{"formula": "Ca3Au4", "sg": "R-3", "xc": "hybrid DFT (HSE06)", "density of states within about 0.4 eV of the Fermi level [states/eV per atom]": 0.354}
{"formula": "InAl2P2Sb", "sg": "P3m1", "case": "Si substituting for P (next to 3 Al and 1 In), 25% Si", "xc": "DFT (r2SCAN)", "lattice constant a [Å]": 4.066, "lattice constant c [Å]": 10.49, "mean distance from the doped site to its 4 nearest neighbours [Å]": 2.481, "change in volume per atom [%]": 0.782}
{"formula": "Co1 Cu1 O3", "sg": "R-3, no. 148", "case": "(11-20) slab, 7.2 Å thick film", "xc": "DFT (PBEsol)", "net moment [μB per atom]": 0.16}
{"formula": "Fe1 Sb1 Zr1", "sg": "P63mc, no. 186", "case": "(11-20) slab, 8.6 Å thick film", "xc": "MS0", "remark": "doubtful", "work function [eV]": 4.17}